DFT results

We ran optPBE-vdW on V₃S₂Se₃Te (Cm) and found that its calculated energy gap is 0.00 eV.
When TiMo₃Si₂ (Fmm2) is calculated with PBEsol, the bulk modulus B0 is 229 GPa.
We ran r²SCAN on Mg₂Zr₂Cd (I4/mmm) and found that its V/N is 21.9 Å^3/atom.
When GaAl₂N₃ (I4/mmm) (+0.8% biaxial strain in the (001) plane) is calculated with PET-OMAD-S (machine-learned potential), the V/N is 8.8 Å^3/atom.
When CaNb2Ru3 (P4/mmm) is calculated with PET-OMat-S (machine-learned potential), the V/N is 17.6 Å^3/atom.
We ran HSE06 on In₅As₄Sb (R3m) and found that its formation energy from the elements is -0.32 eV/atom.
When NaSrSeCl (R3m) is calculated with LDA, the formation energy from the elements is -1.94 eV/atom.
When Cs2Rb2BeAsP (R3m) (+0.75% biaxial strain in the (0001) plane) is calculated with DD-r2SCANH, the calculated energy gap is 2.10 eV.
We ran BEEF-vdW on Ag2Na3H5 (C2/m) and found that its calculated energy gap is 1.83 eV.
We ran PBEsol+DMFT on Nb₆TeSe (Pm3̄) and found that its maximum dynamically screened moment of a d shell in the paramagnetic state is 0.044 Bohr magnetons, its highest instantaneous on-site magnetic moment of the d electrons is 1.727 Bohr magnetons and its quasiparticle mass enhancement is 1.094.
When Pb4S3O5 (P1) is calculated with PBEsol, the formation energy from the elements is -0.44 eV/atom.
We ran r²SCAN on Zr₂Co₂Ag (Immm) (-1.5% biaxial strain in the (001) plane) and found that its density of electronic states g(E) within roughly 0.2 eV on either side of the Fermi level is 0.566 states/eV per atom, its spin polarisation of the electronic states near the Fermi level is 1.38 %, its maximum local spin moment is 0.918 Bohr magnetons, its E_strain is 5.379 meV per atom and its average in-plane normal stress (+ tensile, − compressive) is -3.522 GPa.
We ran PBEsol on In4AlP2As3 (R3m) (remark: doubtful: the gap is so narrow that the bands may be inverted) and found that its directionally averaged hole effective mass (harmonic mean) is 0.066 m0.
When In₆PAs₅ (P3m1) is calculated with PBEsol (remark: without LO-TO splitting), the highest optical phonon frequency at Γ is 308 1/cm.
We ran PBEsol on BaCaSn3O8 (Cm) and found that its formation energy from the elements is -2.16 eV/atom.
We ran LDA on 1T-platinum diselenide (P3̄m1) (+1.5% shear strain between [11-20] and [0001]) (remark: doubtful: it relaxed to a cell whose proportions differ from the given one's by over 8%) and found that its calculated energy gap is 0.00 eV. When PtSe2 (1T, P-3m1) is measured, the band gap is 0.62 eV (film, bilayer, scanning tunneling spectroscopy).
We ran HSE06 on GeP₂ (germanium diphosphide) (Pa3̄) (at 16 GPa) and found that its V/N is 15.3 Å^3/atom.
When LiCu₆In (P6̄m2) is calculated with r2SCAN-L, the V/N is 13.2 Å^3/atom.
We ran HISS+SOC on LiCu₂VSe₄ (P4̄2m) and found that its calculated energy gap is 1.96 eV.
We ran AM05 on La₂AuZnSi₂ (P6̄m2) (remark: doubtful: it includes the strain energy of another functional's geometry) and found that its formation energy from the elements is -0.74 eV/atom.
We ran PBEsol on HfInSe₂ (R3̄m) and found that its density of electronic states g(E) within roughly 0.2 eV on either side of the Fermi level is 0.435 states/eV per atom, its mean carrier speed at the Fermi energy is 5.974 10⁵ m/s, its Voigt–Reuss–Hill shear modulus is 11.48 GPa, its polycrystalline Young's modulus (Hill) is 31.24 GPa, its elastic constant C11 is 83.62 GPa and its elastic constant C12 is 22.98 GPa.
When MgY₂Cu (P4/mmm) is calculated with MACE-MPA-0 (machine-learned potential), the elastic constant C44 is 36.43 GPa, the Poisson's ratio (Hill) is 0.292, the aggregate compressional wave velocity VP is 4.269 km s⁻¹, the transverse acoustic velocity vT in polycrystalline form is 2.313 km s⁻¹ and the Debye temperature from elastic constants is 264.9 K.
When CsKPdGe₂ (P6̄m2) is calculated with LDA, the bulk modulus B0 is 22 GPa.
We ran PET-OMAD-S+D3(BJ) (machine-learned potential) on Mo₃S₃Se₂Te (P3m1) (-0.8% uniaxial strain along [1-100]) and found that its lowest zone-centre optic mode frequency (negative when imaginary) is 28.61 1/cm.